Calculated properties

| crystal | space group | theory | result |
|---|---|---|---|
| LiRhZnSn | F-43m | DFT (r2SCAN) | E_form -0.46 eV/atom |
| ScPd4Ag3 | I4/mmm, No. 139 | DFT (r2SCAN) | unscreened plasma frequency 3.87 eV; rms band velocity at the Fermi level 5.03 ×10⁵ m/s; resistivity–mean free path product (ρλ) 19.7 ×10⁻¹⁶ Ω m²; lowest free-carrier plasma energy 3.75 eV; maximum plasma frequency 4.11 eV; figure of merit ρλ along the optimal transport axis 17.9 ×10⁻¹⁶ Ω m² |
| Nd3Ga | Pm-3m, No. 221 | DFT (r2SCAN) | interband contribution to ε_2 at 3 eV 10; interband contribution to ε_2 at 5 eV 8.4 |
| KAgTcCl6 | P-31c | r2SCAN+rVV10 shifted to the HSE06 gap | n(E ⊥ c) at 589 nm 2.08; c-axis refractive index at 589 nm 1.93 |
| Ca2OTe | P4/nmm | DFT (r2SCAN) | modulus of rigidity 20.1 GPa; Young's modulus E 53.9 GPa; Poisson coefficient 0.34; density 4.05 g/cc; bulk modulus under hydrostatic loading 55.8 GPa; A_U 14 |
| RbIrS2 | R-3m | DFT (r2SCAN) | effective hole mass parallel to the ab plane 0.79 m₀; hole effective mass along c 2.1 m₀ |
| LiGeBr3 | R3c, No. 161 | r2SCAN+rVV10 | occupation n_4s per Ge atom 1.9; centroid of the occupied Ge 4s PDOS (E_VBM = 0) -6.16 eV; occupation n_4p per Ge atom 1.7; occupation n_4p per Br atom 5.4; centroid of the occupied Br 4p PDOS (E_VBM = 0) -2.35 eV |
| TaMnFeAl | F-43m | DFT (r2SCAN) | occupation n_3p per Al atom 2.7; occupied Al 3p band center relative to the Fermi level -3.40 eV |
| PtH14C10O4 | P-1, No. 2 | r2SCAN+rVV10 shifted to the HSE06 gap | index of refraction at 589 nm along a principal axis tilted 55° from a 1.61; n (λ = 589 nm, E at 18° to c) 1.97; refractive index at 589 nm in a direction 29° from the b axis 1.98 |
| Ca4RhGe | C2/c, No. 15 | DFT (r2SCAN) | electric field gradient V_zz at Rh -11.2 ×10²¹ V/m²; quadrupole asymmetry parameter for rhodium 0.62; electric field gradient V_zz at Ge 8.41 ×10²¹ V/m²; quadrupole asymmetry parameter for germanium 0.16; Ge quadrupolar coupling constant C_Q (absolute value) 39.9 MHz; maximum germanium nuclear quadrupole resonance (NQR) frequency 6.63 MHz |
| SrLaCuTe3 | Cmcm, No. 63 | hybrid DFT (HSE06) | calculated energy band gap 1.36 eV |
| C12H10Cl2CsN2O4 | P-1 | r2SCAN+rVV10 | average Bader volume of Cs 35.2 Å3; average Bader volume of C 8.2 Å3; average Bader volume of O 17.3 Å3; average Bader volume of N 21.9 Å3; average Bader volume of H 6.2 Å3; average Bader volume of Cl 27.5 Å3 |